h-ZrRuP; r2SCAN meta-GGA (remark: doubtful: it includes the strain energy of another functional's geometry); enthalpy of formation: -1.19 eV/atom
ZnGeN2 (R3m); PET-MAD-S 1.6+D3(BJ) (machine-learned potential); enthalpy of formation: -0.23 eV/atom